Computed values

Formula	Symmetry	Functional	Shear modulus μ [GPa]	Young's modulus of elasticity [GPa]
CsGdF4	P21/m	DFT-r2SCAN	13	34
monoclinic BaC<sub>2</sub>S<sub>2</sub>O<sub>6</sub>F<sub>6</sub>	No. 15	r2SCAN+rVV10	10	26
hexagonal InTe	No. 194	r2SCAN+rVV10	13	33
triclinic Cu<sub>2</sub>CdSiS<sub>4</sub>	No. 2	r2SCAN+rVV10	16	42